| Compound | System | Functional | Remark | Result |
|---|---|---|---|---|
| amorphous HfO<sub>2</sub> with 6.7 OH sites per square nanometer on which Ru(PhEt)(Et-chd) has chemisorbed by Ru-O bond formation and H transfer from surface O-H to the Et-chd ligand | H2 adsorbed, in-plane cell area 1.19 nm² | transition-state theory on optB88-vdW//r²SCAN+rVV10 | not checked against measurements; one patch of a glass that a learned potential made; the precursor's own reaction is doubtful | Arrhenius E<sub>a</sub> for molecular desorption at 250 °C 0.10 eV; log10 of the molecular desorption rate constant in s⁻¹ at 150 °C 12.1; log10 of the molecular desorption rate constant in s⁻¹ at 250 °C 12.4; log10 of the molecular desorption rate constant in s⁻¹ at 350 °C 12.5; log10 of the molecular desorption rate constant in s⁻¹ at 450 °C 12.6 |
| O-precovered W(110) (θ = 0.5 ML, threefold hollows, 2×1 structure) | HfCl4 adsorbed on a full inhibitor layer of aniline (bound by aniline → C6H6N* + ½ H2; 3.5 per nm²), less one molecule per cell,, in-plane cell area 1.70 nm² | transition-state theory on optB88-vdW//r²SCAN+rVV10 | not checked against measurements; the inhibitors move aside, over an unknown barrier; with estimated vibrations | Arrhenius E<sub>a</sub> for molecular desorption at 250 °C 0.77 eV; log10 of the molecular desorption rate constant in s⁻¹ at 150 °C 8.0; log10 of the molecular desorption rate constant in s⁻¹ at 250 °C 9.8; log10 of the molecular desorption rate constant in s⁻¹ at 350 °C 11.0 |
| clean Ru(0001) surface | bis(cyclopentadienyl)dimethylhafnium adsorbed on a full inhibitor layer of butanethiol (bound by BuSH → C4H9S* + ½ H2; 5.7 per nm²), less one molecule per cell,, in-plane cell area 1.57 nm² | transition-state theory on r²SCAN+rVV10 | not checked against measurements; with estimated vibrations | Arrhenius E<sub>a</sub> for molecular desorption at 250 °C 0.54 eV; log10 of the pre-exponential for desorption of the adsorbed molecule without reaction, in s⁻¹, at 250 °C 17.8; log10 of the molecular desorption rate constant in s⁻¹ at 150 °C 11.3; log10 of the molecular desorption rate constant in s⁻¹ at 250 °C 12.5 |
| clean Cu(111) surface | RuO4 adsorbed on a full inhibitor layer of butyl(dimethylamino)dimethylsilane (bound by SiMe2(nBu)(NMe2) → SiC8H20N* + ½ H2; 1.3 per nm²), in-plane cell area 1.48 nm² | transition-state theory on rev-vdW-DF2//r²SCAN+rVV10 | not checked against measurements; with estimated vibrations | Arrhenius E<sub>a</sub> for molecular desorption at 250 °C 2.99 eV; log10 of the molecular desorption rate constant in s⁻¹ at 150 °C -18.7; log10 of the molecular desorption rate constant in s⁻¹ at 250 °C -11.8; log10 of the molecular desorption rate constant in s⁻¹ at 350 °C -7.2 |
| amorphous MoO3 with 4.1 OH per nm² (a model of molybdenum's native oxide), carrying the product of O-H* + MoO2(acac)2 → O-MoO2(acac)* + Hacac | H2 adsorbed, in-plane cell area 1.46 nm² | transition-state theory on ωB97M-V//r²SCAN+rVV10 | not checked against measurements; one patch of a glass that a learned potential made; the precursor's own reaction is doubtful | Arrhenius E<sub>a</sub> for molecular desorption at 250 °C 0.01 eV; log10 of the molecular desorption rate constant in s⁻¹ at 150 °C 12.2; log10 of the molecular desorption rate constant in s⁻¹ at 250 °C 12.2; log10 of the molecular desorption rate constant in s⁻¹ at 350 °C 12.2; log10 of the molecular desorption rate constant in s⁻¹ at 450 °C 12.2 |
| pristine TiN(100) | (dimethylamino)dimethyl(octyl)silane adsorbed, in-plane cell area 1.78 nm² | transition-state theory on r²SCAN+rVV10 | not checked against measurements; crowded by its periodic images | Arrhenius E<sub>a</sub> for molecular desorption at 250 °C 1.83 eV; log10 of the pre-exponential for desorption of the adsorbed molecule without reaction, in s⁻¹, at 250 °C 21.5; log10 of the molecular desorption rate constant in s⁻¹ at 150 °C -0.2; log10 of the molecular desorption rate constant in s⁻¹ at 250 °C 3.9; log10 of the molecular desorption rate constant in s⁻¹ at 350 °C 6.8; log10 of the molecular desorption rate constant in s⁻¹ at 450 °C 8.8 |
| methyl-terminated amorphous SiO<sub>2</sub> with residual OH (2.8 Si-CH<sub>3</sub> and 1.4 OH per nm²), a model of SiOCH | tris(tert-butoxy)(hydroxy)silane adsorbed on a full inhibitor layer of (dimethylamino)trimethylsilane (bound by SiMe3(NMe2) + H* → SiC3H9* + C2H7N; 0.7 per nm²), in-plane cell area 1.45 nm² | transition-state theory on optB88-vdW//r²SCAN+rVV10 | not checked against measurements; one patch of a glass that a learned potential made; the slab may have a lower form; with estimated vibrations | Arrhenius E<sub>a</sub> for molecular desorption at 250 °C 1.16 eV; log10 of the molecular desorption rate constant in s⁻¹ at 150 °C 5.8; log10 of the molecular desorption rate constant in s⁻¹ at 250 °C 8.5; log10 of the molecular desorption rate constant in s⁻¹ at 350 °C 10.3 |